First-principles data

SnGeSi4P8 [Pm, #6] / PBE / density of states N(E) averaged over approximately EF ± 0.4 eV: 0.193 states/eV per atom